When SrMo2Si2C in P4/mmm (+3.6% [100]/[001] shear strain) is calculated with DFT (PBEsol), the lowest Γ-point phonon frequency excluding acoustic modes (imaginary reported as negative) is 135.0 1/cm.

We ran r2SCAN+D3(BJ)-ATM on Na3GaP2O8 in C2/m and found that its calculated direct gap Eg,dir is 5.260 eV.

When β-molybdenum digermanide is calculated with MS-B86bl, the density of electronic states g(E) within roughly 0.2 eV on either side of the Fermi level is 0.184 states/eV per atom and the average Fermi velocity is 4.080 10⁵ m/s.

When SrLaCdIn in F-43m is calculated with vdW-DF, the volume per atom is 33.5 Å³ per atom.